Calculated properties

r2SCAN+rVV10 run on rhombohedral Li₂Ca₂MgSn₂Te₆ in #166 finished: modulus of rigidity (G) = 24 GPa, modulus of elasticity = 60 GPa
HSEsol run on rhombohedral KPaP₂ in #166 finished: calculated minimum direct energy gap = 2.13 eV, calculated energy gap including spin-orbit interaction = 1.98 eV, mass density = 5.14 g/cc, formation energy with respect to competing phases = -5 meV atom⁻¹